Simulation summary

| Formula | Space group | System | Theory | E_surf [J/m2] |
|---|---|---|---|---|
| HfTiO4 | Pc | (010) surface, 14.2 Å film | SevenNet-l3i5 (machine-learned potential) | 0.89 |